First-principles data

| compound | method | remark | result |
|---|---|---|---|
| reaction Zr(CH3)(Cp)* → Zr(Cp)* + CH3* on Al-terminated D023-ZrAl3(110) | rev-vdW-DF2 | - | Zr–C distance in the transition state, breaking bond 3.48 angstrom; modulus of the imaginary harmonic frequency of the transition structure on a rigid slab 80 cm^-1; Q$_{ads}$^TS (Bader, net) -0.02 e; zero-point energy correction to the forward activation energy -0.02 eV |
| vapor-phase conversion of RuCl4 and AlI3 into RuCl3I and AlClI2 by exchange of ligands | transition-state theory with Eckart tunneling on CCSD(T)//ωB97X-D3(BJ) | not checked against measurements; in ωB97M-V at 300 °C it's limited by collisions, so only an upper bound; a ground state's spin is unsure; overstated, as the saddle lies below the reactants; its basis overbinds saddles with such heavy atoms, so the barrier is probably too low | log10 k at 100 °C (high-pressure limit, k in cm³ molecule⁻¹ s⁻¹) -9.7; log10 k at 200 °C (high-pressure limit, k in cm³ molecule⁻¹ s⁻¹) -9.7; log10 k at 300 °C (high-pressure limit, k in cm³ molecule⁻¹ s⁻¹) -9.7; log10 k at 400 °C (high-pressure limit, k in cm³ molecule⁻¹ s⁻¹) -9.6 |